We ran DFT (LDA) on Al7As2Sb5 in No. 160 and found that its formation energy from the elements is -0.25 eV/atom. We ran DFT-r2SCAN on W3Co8Al in No. 160 (remark: doubtful: it includes the strain energy of another functional's geometry) and found that its formation energy from the elements is 0.05 eV/atom.